CoGe2 (cobalt digermanide) (space group #225)
functional: DFT-r2SCAN
rms electron velocity at the Fermi level: 6.69 10⁵ m/s
ħω_p,a: 5.73 eV
plasma frequency along the b axis: 5.73 eV
unscreened plasma frequency along c: 5.73 eV

RuIn3 (space group #136)
functional: DFT-r2SCAN
electronic dielectric permittivity εel (r2SCAN meta-GGA): 21.70

La2Bi3Te (space group #99)
functional: r2SCAN+rVV10
mean atomic volume: 33 Å^3/atom

CaNd3Te4 (space group #221)
functional: DFT-r2SCAN
transparency bandwidth above the lowest plasmon energy: 0.00 eV
hyperbolic window width ΔE: 0.00 eV
chroma: 27
L* value: 36
CIE a*: 17
b* component in CIE L*a*b* color space: -20